Simulation summary

| formula | space group | system | method | remark | electron affinity [eV] | expt. |
|---|---|---|---|---|---|---|
| Mg2HfO4 | C2/m | (100) surface, 21.1 Å film | LDA | - | 2.62 | - |
| (010) monoclinic Ba₂SrIn₂As₄ surface | C2/m | 6.5 Å thick | r2SCAN | - | 2.76 | - |
| (101) TlSe-type TlS surface | - | 7.7 Å thick | PBEsol | - | 3.86 | - |
| Rb2VCl3F | Immm | (100) surface, 4.2 Å film | PBEsol | not the ground state | 2.11 | - |
| monoclinic YClBr₂ | C2/m | atomically thin sheet, 3-layer | LDA | - | 3.99 | - |
| (100) tetragonal BaCaTe₄ surface | P4/nbm | 6.9 Å thick | HSE06 | - | 3.52 | - |
| (010) beta-NaGaO₂ surface | - | 7.2 Å thick | r2SCAN | - | 3.04 | - |
| (112̄0) beta-SnTe surface | - | 17.8 Å thick | vdW-DF2 | - | 4.35 | SnTe (cubic, Fm-3m): electron affinity = 4.5 eV (298 K) |
| GeS | - | V_Ge⁰ in a sheet, calculated in a cell of 32 atoms | HSE06 | doubtful | 6.15 | - |
| monoclinic ZrSn₂PtSe₈ | C2 | atomically thin sheet, 2-layer | rVV10 | - | 5.24 | - |
| (110) orthorhombic YTaN₂O surface | Pmc2₁ | 9.4 Å thick | HSE06 | - | 2.93 | - |
| (110) tetragonal NaAlSe₂ surface | I4̄2d | 4.7 Å thick | MVS | - | 2.05 | - |
| (010) orthorhombic HgZnTe₂ surface | Pna2₁ | 8.9 Å thick | PBEsol | - | 3.82 | - |
| KZnP | P63/mmc | (11-20) surface, 8.1 Å film | BEEF-vdW | - | 2.76 | - |
| Ag₂WSe₄ | - | atomically thin sheet | N12-SX | - | 3.50 | - |
| (101) tetragonal Sr₂Sb₂Te surface | I4/mmm | 12.5 Å thick | HISS | - | 2.38 | - |